Calculations on K0.5Ag0.5NbO3/Sr0.5Pb0.5TiO3 on KTa0.5Sb0.5O3(001) with a dielectric-dependent hybrid + spin-orbit coupling yield a valence band offset E_v(K₀.₅Ag₀.₅NbO₃) − E_v(Sr₀.₅Pb₀.₅TiO₃) of -0.619 eV, a calculated energy gap of K₀.₅Ag₀.₅NbO₃ of 2.71 eV and a calculated energy gap of Sr₀.₅Pb₀.₅TiO₃ of 2.61 eV. With a dielectric-dependent hybrid + spin-orbit coupling, we obtain for the junction between PbZr₀.₂₅Ti₀.₇₅O₃ and SrSnO₃, coherently strained to (001)-oriented SrSnO₃ a valence band offset E_v(PbZr₀.₂₅Ti₀.₇₅O₃) − E_v(SrSnO₃) of 1.58 eV, a calculated energy gap of PbZr₀.₂₅Ti₀.₇₅O₃ of 2.48 eV and a calculated energy gap of SrSnO₃ of 4.28 eV. With HSE06 + spin-orbit coupling, we obtain for the junction between InAsP (18.75% P) and MgSe, coherently strained to (110)-oriented CdS₀.₇₅Te₀.₂₅ a valence band offset E_v(InAs₀.₈₁₂₅P₀.₁₈₇₅) − E_v(MgSe) of 1.74 eV, a calculated energy gap of InAs₀.₈₁₂₅P₀.₁₈₇₅ of 0.496 eV and a calculated energy gap of MgSe of 3.36 eV. Calculations on the junction between AlSb and HgZnTe (6.25% Hg), coherently strained to (110)-oriented AlSb with HSE06 + spin-orbit coupling yield a valence band offset E_v(AlSb) − E_v(Hg₀.₀₆₂₅Zn₀.₉₃₇₅Te) of 0.322 eV, a calculated energy gap of AlSb of 1.54 eV and a calculated energy gap of Hg₀.₀₆₂₅Zn₀.₉₃₇₅Te of 1.68 eV. With a dielectric-dependent hybrid + spin-orbit coupling, we obtain for β-Ga2O3/β-In0.5Ga1.5O3 on β-AlIn0.5Ga0.5O3(−201) (remark: this method failed a lab check: barrier for holes) a valence band offset E_v(β-Ga₂O₃) − E_v(β-In₀.₅Ga₁.₅O₃) of -0.246 eV. Calculations on the junction between Hg₀.₅Cd₀.₅S₀.₆₂₅Se₀.₃₁₂₅Te₀.₀₆₂₅ and InAsP (75% P), coherently strained to (110)-oriented InP with HSE06 + spin-orbit coupling yield a valence band offset E_v(Hg₀.₅Cd₀.₅S₀.₆₂₅Se₀.₃₁₂₅Te₀.₀₆₂₅) − E_v(InAs₀.₂₅P₀.₇₅) of -0.265 eV, a calculated energy gap of Hg₀.₅Cd₀.₅S₀.₆₂₅Se₀.₃₁₂₅Te₀.₀₆₂₅ of 0.757 eV and a calculated energy gap of InAs₀.₂₅P₀.₇₅ of 1.11 eV. Calculations on the junction between BaSn₀.₅Ti₀.₅O₃ and KTaO₃, coherently strained to (001)-oriented GdScO₃ with a dielectric-dependent hybrid + spin-orbit coupling yield a valence band offset E_v(BaSn₀.₅Ti₀.₅O₃) − E_v(KTaO₃) of -0.0726 eV, a calculated energy gap of BaSn₀.₅Ti₀.₅O₃ of 5.11 eV and a calculated energy gap of KTaO₃ of 3.80 eV. With HSE06 + spin-orbit coupling, we obtain for GaAs/ZnSe0.75Te0.25 on GaAs(110) a valence band offset E_v(GaAs) − E_v(ZnSe₀.₇₅Te₀.₂₅) of 0.480 eV, a calculated energy gap of GaAs of 1.30 eV and a calculated energy gap of ZnSe₀.₇₅Te₀.₂₅ of 1.95 eV. With a dielectric-dependent hybrid + spin-orbit coupling, we obtain for the junction between β-(Al0.625Ga0.375)2O3 and β-AlGaO3, coherently strained to (2̄01)-oriented β-(Al0.625Ga0.375)2O3 (remark: this method failed a lab check: barrier for holes) a valence band offset E_v(β-(Al0.625Ga0.375)2O3) − E_v(β-AlGaO3) of -0.0986 eV. Calculations on the junction between K₀.₅Ag₀.₅NbO₃ and LaScO₃, coherently strained to (001)-oriented PbTiO₃ with a dielectric-dependent hybrid + spin-orbit coupling yield a valence band offset E_v(K₀.₅Ag₀.₅NbO₃) − E_v(LaScO₃) of 0.376 eV, a calculated energy gap of K₀.₅Ag₀.₅NbO₃ of 2.70 eV and a calculated energy gap of LaScO₃ of 6.21 eV. With a dielectric-dependent hybrid + spin-orbit coupling, we obtain for β-Al0.5Ga1.5O3/β-Al1.5Ga0.5O3 on β-Al0.5Ga1.5O3(001) (remark: this method failed a lab check: barrier for holes) a valence band offset E_v(β-Al₀.₅Ga₁.₅O₃) − E_v(β-Al₁.₅Ga₀.₅O₃) of 0.270 eV. Calculations on the junction between Ge and In₀.₇₅Al₀.₂₅As₀.₀₆₂₅P₀.₉₃₇₅, coherently strained to (110)-oriented Ge with HSE06 + spin-orbit coupling yield a valence band offset E_v(Ge) − E_v(In₀.₇₅Al₀.₂₅As₀.₀₆₂₅P₀.₉₃₇₅) of 0.989 eV, a calculated energy gap of Ge of 0.716 eV and a calculated energy gap of In₀.₇₅Al₀.₂₅As₀.₀₆₂₅P₀.₉₃₇₅ of 1.84 eV.